Calculated properties

* slab model of the orthorhombic Pca21 ZrO2 (111) surface (free-standing, 4 cation layers), polar axis c, with 4 H2O taken up on each face and 1 × (H⁺ taken off on the positive face and H⁺ added on the negative face) per 46 Å² cell: r2SCAN+rVV10 (remark: not checked against measurements) average M–OH distance for OH bridging 2 metal centers on the P− side 2.22 angstrom, mean Bader charge on OH bonded to 2 cations at the negative polar face -0.71 e, mean Bader charge of H2O bound to no cations (at the polarization's negative face) -0.01 e, mean metal–H2O distance for H2O bonded to 1 metal atom at the negative polar face 2.36 angstrom, average Bader charge of H2O coordinated to 1 cation on the negatively polarized surface 0.00 e
* isolated HfO2(011) slab of 5 cation layers cleaved from the bulk polar orthorhombic Pmn21 phase, indexed on a 3.4 × 5.1 × 3.8 Å cell, with 4 H2O taken up on each face per 43 Å² cell, faces named by its polarization as cut: r2SCAN+rVV10 (remark: not checked against measurements; the film left that phase as it relaxed, and what it became depends on the search) average M–OH distance for OH bridging 2 metal centers on the P− side 2.16 angstrom, mean Bader charge on OH bonded to 2 cations at the negative polar face -0.68 e, mean Bader charge of H2O bound to no cations (at the polarization's negative face) -0.01 e, mean metal–H2O distance for H2O bonded to 1 metal atom at the negative polar face 2.35 angstrom, average Bader charge of H2O coordinated to 1 cation on the negatively polarized surface 0.00 e
* freestanding (111)-oriented monoclinic Hf0.5Zr0.5O2 (P21/c) thin film with a thickness of 5 cation layers, Hf and Zr in alternate planes, with 5 H2O taken up on each face per 49 Å² cell: r2SCAN+rVV10 (remark: not checked against measurements; some molecules are loosely bound and turn easily; sensitive to the arrangement of H) avg. bond length of OH bound to 2 cations (lower-E_vac face) 2.13 angstrom, mean q_Bader of OH bound to 2 cations (face with lower E_vac) -0.68 e, mean Bader charge of H2O bound to no cations (at the face with the lower vacuum level) -0.02 e, ⟨d(H2O–cation)⟩ for H2O bound to 1 cation (lower-vacuum-level surface) 2.32 angstrom, average partial charge (Bader) on H2O attached to 1 cation on the face where the vacuum level is lower 0.01 e